Calculated properties

When V_N near the Si3N4/Al0.25Ga0.75N interface on the polar faces of Al0.25Ga0.75N (0.8 Å into the Al0.25Ga0.75N from interface 2, the N face, (000-1), of Al0.25Ga0.75N against Si3N4, total charge +1, reaction: the N vacancy + H2 → 2 H on its cations) is calculated with HISS (remark: one path at one site in one model; the start was held apart, and is no minimum; the H2 is bound to the site; a doubtful saddle; no saddle lies above both ends; the climb out of an intermediate well exceeds this barrier; more than one step, with one saddle converged; not checked against measurements), the E_a (forward) is 0.00 eV. We ran PBEsol ΔSCF on HSE06 geometries on an O atom (bonded to 1 Si at 1.63 Å, 1 Hf at 2.08 Å and 1 Zr at 2.34 Å; 3.2 Å from the defect's centre; at the interface) at an O vacancy with added F (charge 0; spin moment 1 μB; 0.7 Å into the orthorhombic Hf0.5Zr0.5O2 from the interface) in a stack of orthorhombic Hf0.5Zr0.5O2(100) on amorphous SiO2 (remark: atoms' shifts narrowly missed their lab check; one small model of the interface; the alloy is an ordered stand-in) and found that its initial-state contribution to the O 1s core-level shift relative to the same atom without the defect is 0.18 eV and its O 1s chemical shift due to final-state effects, relative to the same atom in the defect-free system is -0.17 eV. When H interstitial in 2:3:1 (In:Ga:Zn) amorphous In-Ga-Zn oxide (N = 174 atoms, sample 1) is calculated with r2SCAN + transition-state theory (remark: a learned potential made the glass; not checked against measurements), the kinetic isotope effect for diffusion, D_H/D_D, at 100 °C is 1.7. When an O atom (bonded to 1 In and 3 Zn at 1.97 to 2.21 Å) in amorphous In-Ga-Zn oxide (In:Ga:Zn = 2:1:3) (defect-free, quenched sample 3) is calculated with LAK on r2SCAN geometries (remark: such values missed their lab check; a learned potential made the glass), the ¹⁷O quadrupole coupling constant (C_Q) is -3.39 MHz. When a C atom (in C11H19O2; bonded to O and 2 C; one of 2 alike) of reacted 2,2,6,6-tetramethyl-3,5-heptanedione (enol) (split into C11H19O2 (on Hf) and H (on O)) on hydroxylated m-HfO2(-111) slab with 2.3 singly coordinated and 2.3 bridge-bonded OH groups per nm² of surface (adsorbate coverage of 0.57 per nm²) is calculated with HSE06 ΔSCF on r2SCAN+rVV10 geometries (remark: not checked against measurements; other products may be lower), the core-level C 1s binding-energy shift (relative to C bonded to O and 2 C in gaseous Hthd, a mean over 2 such atoms) is -0.34 eV. We ran RPBE//rev-vdW-DF2 on the reaction chd* → cyclo[CH2CHCHCHCHCH]* + H* on Rh(111) precovered with 1.9 (EtCp) per nm² (1.57 nm² cell, chd: 1,3-cyclohexadiene) (remark: the clean surface's cell may differ in width; the clean surface's value is doubtful) and found that its difference in gas-referenced transition-state energy between the covered and clean surfaces (covered − clean) is 0.62 eV. When gaseous W(OOH)Cl5 is calculated with ωB97X-D3(BJ), the μ_tot is 0.68 D. We ran HSE06 on r2SCAN geometries on an O atom (bonded to 3 In and 1 Zn; 3.34 Å from the defect) at an O vacancy holding one H (charge -1; as H on metal; the missing O was bonded to 3 In; nearest metals In at 1.8 Å, In at 2.0 Å, In at 3.0 Å, In at 3.5 Å and Zn at 3.5 Å) in a-InZnO (In:Zn = 2:1) (remark: such values missed their lab check; a learned potential made the glass; it may ionize in a larger cell; metals trap two of the electrons, and in HSE06 such forms are almost never as stable as charge +1; includes a lasting rearrangement of the glass) and found that its ¹⁷O quadrupole coupling constant (C_Q) is -2.42 MHz. When SiH(CH3)3 + CH3 → SiH(CH2)(CH3)2 + CH4 (abstraction, gas phase) is calculated with CCSD(T)//ωB97X-D3(BJ) (remark: the same calculation in ωB97M-V missed its lab check on activation energies), the enthalpy barrier at 298 K with respect to the free reactants on the doublet potential energy surface is 52.8 kJ/mol. When Lu-doped layered hexagonal GaN (33.3% of cation sites, layers held flat) (ε_xx = ε_yy = -1% referred to the wurtzite phase's (0001) plane, one SQS realization, Ga32Lu16N48) is calculated with HSE06 on r2SCAN+rVV10 geometries (remark: not checked against measurements), the top of the valence band relative to that in the wurtzite film after aligning at the anion sites is 0.67 eV and the conduction band minimum relative to that of the wurtzite film, aligned at the anions is 0.14 eV. When C on N's site next to interstitial H in BN [F-43m] (charge -1, spin 1/2, about Cs symmetry, nucleus: B with 1 H at 1.39 Å, 2 N at 1.51 Å and 1 C at 1.52 Å, with the most spin) is calculated with DD-PBE0 on HSE06 geometries (remark: this charge is never the stable one), the isotropic hyperfine parameter a for ¹¹B is 58.5 MHz, the A_dip(¹¹B) (A∥ = A_iso + 2A_dip) is 36.7 MHz, the ¹¹B quadrupolar coupling constant C_Q is -1.23 MHz and the ∫(ρ↑ − ρ↓) dV over the atom's Voronoi cell is 0.346 electrons. We ran HSE06 hybrid DFT on oxygen vacancy in 3:1:2 amorphous In-Ga-Zn oxide (In:Ga:Zn cation ratio) (E_F = E_C, 24 sampled sites capable of trapping electrons) (remark: a learned potential made the glass; not checked against measurements) and found that its site fraction with stable q = +2 is 92 % and its site fraction with stable q = 0 is 8 %. We ran HSE06 hybrid DFT on oxygen vacancy (V_O) close to the interface between amorphous SiO2 and amorphous InGaZnO4 (model 2) (z = 3.2 Å into amorphous InGaZnO4, with z = 0 at interface 1) (remark: one site in one model; one charge is only metastable; the defect moves or rebonds away from this site; an unsure charge correction; a lower structure may be missing; this method missed its lab check) and found that its (+2/+1) charge transition level above the VBM of amorphous InGaZnO4 is 4.23 eV. When gaseous OsMe2 (name: dimethylosmium) is calculated with binary-encounter-Bethe (BEB) theory on G0W0 levels//ωB97X-D3(BJ) (remark: not checked against measurements), the 50 eV total electron ionisation (EI) cross-section is 14.5 Å², the 70 eV total electron ionisation (EI) cross-section is 14.8 Å², the 100 eV total electron ionisation (EI) cross-section is 14.1 Å², the 200 eV total electron ionisation (EI) cross-section is 10.9 Å², the 500 eV total electron ionisation (EI) cross-section is 6.30 Å² and the 1000 eV total electron ionisation (EI) cross-section is 3.80 Å². We ran r2SCAN meta-GGA on Mo on C's site in C [Fd-3m] (charge +2, Mo relaxed off the site) and found that its smallest eigenvalue of the on-site force-constant matrix of Mo is 34.9 eV/Å², its on-site force constant of Mo along the intermediate principal axis is 67.5 eV/Å² and its largest eigenvalue of the on-site force-constant matrix of Mo is 67.5 eV/Å². We ran PBEsol (partly with r2SCAN force constants) + T-matrix and Boltzmann transport on an iridium dopant on a gallium site in ZB gallium arsenide (charge q = 0, n_def = 1×10²⁰ cm⁻³) (remark: the same calculation in r2SCAN missed its lab check; rough, as its electronic state depends on the k-points; the force constants are rough; sensitive to a small gap between the defect's levels) and found that its mean inverse phonon lifetime at 0.5 THz from the defect mass difference alone is 0.047 ns⁻¹, its mean inverse phonon lifetime at 1 THz from the defect mass difference alone is 1.5 ns⁻¹, its mean inverse phonon lifetime at 1.5 THz from the defect mass difference alone is 47 ns⁻¹, its mean inverse phonon lifetime at 2 THz from the defect mass difference alone is 39 ns⁻¹, its mean inverse phonon lifetime at 3 THz from the defect mass difference alone is 22 ns⁻¹ and its mean inverse phonon lifetime at 4 THz from the defect mass difference alone is 13 ns⁻¹. When the reaction O-Ta(NMe2)4* + OH → O-Ta(NMe2)3(NMeCH2)* + H2O (hydrogen abstraction by a radical; following O-H* + Ta(NMe2)5 → O-Ta(NMe2)4* + HNMe2; the grafted Ta is bonded to one O of the surface) on α-cristobalite SiO2(101) with a single-silanol density of 4.9 nm⁻² (lateral cell size 1.63 nm²) is calculated with r2SCAN+rVV10 (remark: not checked against measurements), the reaction energy from separated reactants to separated products is -1.42 eV, the reaction energy ΔE from non-interacting reactants to adsorbed products, desorption not included is -1.68 eV and the volatile by-product desorption energy is 0.26 eV. When vacancy-trapped nitrogen in osmium [P63/mmc] (N at a site neighboring 3 Os) is calculated with r2SCAN meta-GGA (remark: rough, from a coarse k-mesh), the relaxation volume is 0.0 Å^3. When the gas-phase dissociative ionization e⁻ + NbCl5(NHMe2) → NbCl5 + HNMe2⁺ + 2 e⁻ is calculated with PBE0-D3(BJ)//ωB97X-D3(BJ) (remark: not checked against measurements), the E_th (thermochemical, 0 K) is 9.20 eV. We ran LAK with a full core hole on r2SCAN geometries on an O atom (neighbours Ga at 1.87 Å (which has 4 O), In at 2.09 Å (6 O), In at 2.12 Å (5 O)) in low-density a-InGaZnO4 (ρ = 4.75 g/cm³) (melt-quench model no. 5, without defects, 1 eV smearing, energy calibration from the experimental ZnO peak position) (remark: not checked against measurements; a learned potential made the glass) and found that its O K-edge absorption intensity at the top of peak 1 of 3 (as a cross section) is 0.77 Mb, its O K-edge absorption cross section at the 2nd of 3 peaks is 0.75 Mb and its photoabsorption cross-section σ at the 3rd of 3 O K-edge peaks is 0.88 Mb. We ran LAK on r2SCAN geometries on an O atom (bonded to 3 Ga; 2.72 Å from the defect) at an O vacancy holding two H (charge 0; as two H on metals; the missing O was bonded to 3 Ga; nearest metals Ga at 1.8 Å, Ga at 1.9 Å, Ga at 2.0 Å, Ga at 2.8 Å and Ga at 3.2 Å) in Ga2O3 with an amorphous structure (remark: such values missed their lab check; a learned potential made the glass) and found that its ¹⁷O quadrupole coupling constant (C_Q) is 3.01 MHz. When the reaction Ir(CH2CHCH2)* + O* → Ir* + CH2CH(CH2)O* on Ir(100) is calculated with optB88-vdW//rev-vdW-DF2 (remark: the same calculation in rev-vdW-DF2 missed its lab check; the saddle is only one stage's, and another may be higher; DFT didn't follow the whole path; an earlier saddle may be higher), the activation barrier with respect to the separately adsorbed reactants is 1.28 eV. When V-doped rutile TiO2 (4 V on Ti sites and 1 Ti vacancy per 16 formula units) (configuration: lowest energy found, geometry: stress-free, space group: C2, axes: ideal rutile with a ≤ b, single domain, 0 K, fixed strain) is calculated with r2SCAN+rVV10 with PBEsol's Born charges and ε∞ (remark: this method missed its lab check; functionals disagree on how polar it is; the cell is polar, so this may be a frozen ferroelectric's response; undoped rutile TiO2 comes out much too soft), the static relative permittivity ε_r (lowest principal value) is 147, the second-largest principal static dielectric constant is 179 and the maximum principal static relative permittivity is 200. We ran r2SCAN ΔSCF on HSE06 geometries on a Hf atom (bonded to 5 O at 2.00 to 2.13 Å and 1 F at 2.35 Å; bonded to the added F; 3.3 Å into the amorphous HfO2 from the interface) at an O vacancy with added F (charge +1; 2.3 Å into the amorphous HfO2 from the interface) in a stack of non-crystalline HfO2 layer over a non-crystalline In2O3 underlayer (remark: atoms' shifts narrowly missed their lab check; one small model of the interface; the frozen core made Hf's shifts 21% too large in test molecules) and found that its Hf 4f core-level shift relative to the same atom in the defect-free structure is 0.32 eV.